formula  case  functional  distance between the recoiling atom and its original site 76.1 fs into the recoil [Å]  distance between the recoiling atom and its original site 111.08 fs into the recoil [Å]  distance between the recoiling atom and its original site 169.88 fs into the recoil [Å]  distance between the recoiling atom and its original site 252.38 fs into the recoil [Å]  distance between the recoiling atom and its original site 376.92 fs into the recoil [Å]  distance between the recoiling atom and its original site 556.92 fs into the recoil [Å]
ordered In0.5Ga0.5As  PKA on the In sublattice, CuAu-ordered zinc blende structure, bonded to 4 As, 144-atom cell at 0 K, kicked along [0.59 -0.24 1], 47° from pointing at a bonded neighbour, on a line that passes 1.1 Å from the As atom 4.7 Å ahead, one trajectory after a recoil of 13.1 eV  r2SCAN molecular dynamics  2.76  3.19  3.60  4.02  4.17  4.37